First-principles data

Calculations on the SnSe2/PtSeS vdW heterojunction with r2SCAN+rVV10 yield an adhesion energy of 14.0 meV/Å^2, a van der Waals gap of 3.36 Å and an interface dipole (ID) of -0.133 eV. Calculations on the PbI2/HfSe3 vdW heterojunction with r2SCAN+rVV10 yield an adhesion energy of 11.6 meV/Å^2, a van der Waals gap of 3.66 Å and an interface dipole (ID) of -0.0105 eV.